Calculated properties

| Compound | Case | Theory | Remark | Integrated s spin density within the atom's PAW sphere [electrons] | p-orbital spin population in the atom's PAW sphere [electrons] | d-orbital spin population in the atom's PAW sphere [electrons] |
|---|---|---|---|---|---|---|
| amorphous InGaZnO4 (cooled at 270 K/ps) | In atom (neighbours O at 2.07, 2.11, 2.22 and 2.36 Å; nearest metal Zn at 2.91 Å; 1.77 Å from the defect) with the most spin in its sphere at an O vacancy (charge +1; the missing O was bonded to 1 In and 3 Zn; nearest metals In at 1.8 Å, Zn at 2.2 Å, Zn at 2.4 Å, Zn at 2.5 Å and Ga at 3.5 Å) | HSE06 on r²SCAN geometries | a learned potential made the glass; it may ionize in a larger cell; this form is never the stable one in HSE06 | 0.128 | 0.066 | 0.012 |